Computed values

- CoNiIn2 in P4/mmm: MACE-MPA-0 (machine-learned potential) lowest optical phonon at the zone centre (negative if imaginary) 102.2 cm⁻¹
- BiSbS3 in C2, +2.4% biaxial strain parallel to (100): DFT-PBE calculated smallest direct gap 1.500 eV
- cesium bromide (CsBr) in P63/mmc: GW (G₀W₀@LDA) calculated smallest direct gap 6.606 eV [measured: CsBr (CsCl type, Pm-3m): band gap 7.3 eV (mostly low-temperature values)]
- Zr2SSe2Te, sheet: DFT-PBEsol (remark: doubtful) density of states within about 0.2 eV of the Fermi level 0.135 states/eV per atom
- BaFe2ZrO6 in P4/mmm: BLYP (remark: doubtful: it includes the strain energy of another functional's geometry) formation energy -2.0 eV/atom
- ferroelectric cesium dihydrogen phosphate, -2.4% biaxial strain parallel to (001): DFT-PBEsol static dielectric constant 8 [measured: unstrained CsH2PO4 (P21/m): static permittivity 6.15 (285 K, at 9.5 GHz)]
- TaNbCN in P3m1: DFT-PBEsol formation energy -0.7 eV/atom
- alpha-silicon nitride, +0.8% biaxial strain parallel to (0001): vdW-DF-cx hole mass (harmonic mean over directions) 1.311 m_e